Compound  Space group  Case  Method  Result
NiAsSe3  #12  -1.2% biaxial strain parallel to (001)  rev-vdW-DF2  DOS near E_F (about ±0.2 eV) 0.622 states/eV per atom; energy difference ΔE with respect to the unstrained lattice 1.522 meV per atom; mean in-plane stress (negative in compression) -0.841 GPa
MoFeSn  #194  -3% (0001) biaxial strain, out-of-plane dimension fixed  GGA-PBEsol  DOS near E_F (about ±0.2 eV) 0.907 states/eV per atom; largest local spin magnetic moment μ_spin 1.804 μ_B; energy difference ΔE with respect to the unstrained lattice 42.04 meV per atom; mean in-plane stress (negative in compression) -15.52 GPa